Computed values

Formula  Method  Result
I-4 ZnGa2S4(100) on P4/nmm Ba2OTe(001)  r²SCAN+rVV10  work of separation (WoS) 0.248 J/m^2; shortest distance across the interface 3.59 angstrom; interface dipole (ID) 0.291 eV
bcc Li(110)/tetragonal Nb5Ge3(211) stack  r²SCAN+rVV10  work of separation (WoS) 2.04 J/m^2; shortest distance across the interface 2.47 angstrom; work function of Li minus that of Nb5Ge3 -1.12 eV